Calculated properties

[optB88-vdW] Ba₅ZnIn₂, slab model of the (010) surface, film thickness ~7 Å, plane indexed on the ordered lattice: electronic density of states near the Fermi level (within about 0.2 eV) = 0.817 states/eV per atom
[DFT (LDA)] CaIrO₃ [No. 62], (001) surface, 10.5 Å thick film: electronic density of states near the Fermi level (within about 0.2 eV) = 0.737 states/eV per atom
[DFT (PBEsol)] Ir₂In₅ [No. 15], (001) surface, 3.8 Å thick film: electronic density of states near the Fermi level (within about 0.2 eV) = 0.647 states/eV per atom
[TM] Hf₂CoNi₆, slab model of the (001) surface, ca. 12 Å thick, in the ordered crystal's own setting, outermost Ni sites occupied by Ru: electronic density of states near the Fermi level (within about 0.2 eV) = 1.056 states/eV per atom
[DFT (r2SCAN)] CeScSb [No. 139]: electronic density of states near the Fermi level (within about 0.2 eV) = 1.969 states/eV per atom, spin polarization near the Fermi level = 69.24 %, largest on-site spin moment = 1.296 Bohr magnetons
[hybrid DFT (HSE06)] Co3Si [Cmcm], (010) surface, 3.7 Å film (remark: doubtful: the cells may be in different spin or electronic states, so their differences needn't come from the stated change): electronic density of states near the Fermi level (within about 0.2 eV) = 0.170 states/eV per atom, spin polarization near the Fermi level = 56.20 %, largest on-site spin moment = 1.825 Bohr magnetons
[DFT (PBEsol)] TiPSe, (001) film, about 12 Å thick (on the ordered crystal's own axes): electronic density of states near the Fermi level (within about 0.2 eV) = 0.449 states/eV per atom
[r2SCAN+SOC] Hf₃ZrC₂N₂ [No. 12], (010) surface, 8.1 Å thick film: electronic density of states near the Fermi level (within about 0.2 eV) = 0.313 states/eV per atom
[DFT (PBEsol)] Sc4FeZn3 [P4/mmm], (110) surface, 9.1 Å film: electronic density of states near the Fermi level (within about 0.2 eV) = 1.035 states/eV per atom, spin polarization near the Fermi level = -19.35 %, largest on-site spin moment = 1.310 Bohr magnetons
[hybrid DFT (HSE06)] Y2CoSi2 [C2/m]: electronic density of states near the Fermi level (within about 0.2 eV) = 0.395 states/eV per atom, spin polarization near the Fermi level = 27.88 %, largest on-site spin moment = 1.513 Bohr magnetons
[r2SCAN+D3(BJ)] Ti4C2O [C2/m]: electronic density of states near the Fermi level (within about 0.2 eV) = 0.381 states/eV per atom
[optPBE-vdW] Mo₂C [No. 162]: electronic density of states near the Fermi level (within about 0.2 eV) = 0.667 states/eV per atom
[DFT (PBEsol)] Cs₂HgBr [No. 63], (001) surface, 10.3 Å thick film: electronic density of states near the Fermi level (within about 0.2 eV) = 0.488 states/eV per atom
[DFT (PBEsol)] HfTi₂Se, slab model of the (110) surface, ca. 10 Å thick, in the ordered crystal's own setting, outermost Ti sites occupied by Mo: electronic density of states near the Fermi level (within about 0.2 eV) = 0.859 states/eV per atom
[DFT (PBEsol)] W4B3 [C2/m], (010) surface, 7.7 Å film: electronic density of states near the Fermi level (within about 0.2 eV) = 0.571 states/eV per atom
[HSE03] VNiGa [No. 187]: electronic density of states near the Fermi level (within about 0.2 eV) = 0.521 states/eV per atom, average v_F = 1.671 10⁵ m/s
[HSEsol] Ni2AuIn [P6mm], (10-10) surface, 14.6 Å film: electronic density of states near the Fermi level (within about 0.2 eV) = 0.351 states/eV per atom
[DFT (PBEsol)] ZrTiB4 [P6/mmm], (11-20) surface, 6.2 Å film: electronic density of states near the Fermi level (within about 0.2 eV) = 0.441 states/eV per atom
[DFT (r2SCAN)] La₄Sc [No. 139], (110) surface, 5.1 Å thick film: electronic density of states near the Fermi level (within about 0.2 eV) = 2.061 states/eV per atom
[mTASK] SmAuBi₂ [No. 129]: electronic density of states near the Fermi level (within about 0.2 eV) = 1.148 states/eV per atom, spin polarization near the Fermi level = 60.53 %, largest on-site spin moment = 5.458 Bohr magnetons
[DFT (r2SCAN)] AuHf [P4/nmm], (001) surface, 12.5 Å film: electronic density of states near the Fermi level (within about 0.2 eV) = 0.706 states/eV per atom
[DFT (r2SCAN)] Ti3Cu2Ga [P4/mmm], (110) surface, 3.9 Å film: electronic density of states near the Fermi level (within about 0.2 eV) = 1.392 states/eV per atom
[DFT (PBEsol)] Sc₆Sn₂O, slab model of the (0001) surface, film thickness ~10 Å, plane indexed on the ordered lattice: electronic density of states near the Fermi level (within about 0.2 eV) = 1.334 states/eV per atom
[hybrid DFT (HSE06)] Hf2CSn [R3m], (11-20) surface, 8.2 Å film: electronic density of states near the Fermi level (within about 0.2 eV) = 0.351 states/eV per atom
[DFT (PBEsol)] La₃GeS₂ [No. 71]: electronic density of states near the Fermi level (within about 0.2 eV) = 0.361 states/eV per atom
[hybrid DFT (HSE06)] W₂RuNi, slab model of the (100) surface, ~8 Å slab cut parallel to the {110} planes of the tetragonal parent structure: electronic density of states near the Fermi level (within about 0.2 eV) = 0.589 states/eV per atom
[DFT (LDA)] RuPt₂Al₄ [No. 166], (10-11) surface, 10.8 Å thick film: electronic density of states near the Fermi level (within about 0.2 eV) = 0.393 states/eV per atom
[hybrid DFT (HSE06)] Sc₄CNO₂ [No. 139], (100) surface, 4.5 Å thick film (remark: doubtful): electronic density of states near the Fermi level (within about 0.2 eV) = 0.348 states/eV per atom
[vdW-DF-cx] LaNi₂SnP [No. 129], (100) surface, 6.4 Å thick film: electronic density of states near the Fermi level (within about 0.2 eV) = 0.607 states/eV per atom
[DFT (r2SCAN)] HfPd₄Au₄ [No. 139]: electronic density of states near the Fermi level (within about 0.2 eV) = 0.213 states/eV per atom
[DFT (r2SCAN)] BaAuZn₂Si [No. 107], (100) surface, 6.6 Å thick film: electronic density of states near the Fermi level (within about 0.2 eV) = 0.486 states/eV per atom
[hybrid DFT (HSE06)] Ag₅Al [No. 189], (10-10) surface, 17.1 Å thick film: electronic density of states near the Fermi level (within about 0.2 eV) = 0.240 states/eV per atom